DFT results

amorphous InGaZnO4, Ga atom (bonded to 4 O; 3.47 Å from the defect) at interstitial H (charge -1; as H on metal; nearest metals Zn at 1.6 Å, In at 2.1 Å, Zn at 2.8 Å, In at 3.0 Å and Ga at 3.3 Å); DFT-r2SCAN (remark: such values missed their lab check; a learned potential made the glass; usually not the lowest form at this charge); quadrupole coupling C_Q of ⁷¹Ga: -9.6 MHz; field-gradient asymmetry η: 0.69